In3N2P (Cc, monoclinic), selenium dopant on a phosphorus site (Se_P), substitution level 1/6; r²SCAN; calculated gap between filled and empty levels: 0.000 eV
S4Sn3Te4Ti (Cm, monoclinic); HSE; calculated gap between filled and empty levels: 0.000 eV
CsKMgPb (P21/m); GGA-PBEsol; calculated gap between filled and empty levels: 0.066 eV
Al2Ga2NP3 (P3m1, trigonal), neutral antisite nitrogen on the aluminum sublattice (N_Al) (next to 4 P), 32-atom host supercell; LDA; calculated gap between filled and empty levels: 0.000 eV